Computed values

Formula	System	Theory	Remark	E_vac − EF [eV]
NbS2	2D sheet, two layers, parallel, S over Nb	r²SCAN+rVV10	-	6.27
TaS2	sheet, two layers, turned 180°, S over a hollow	rSCAN	-	6.14
C	2D sheet, two layers, parallel, C over C	rev-vdW-DF2	doubtful	4.42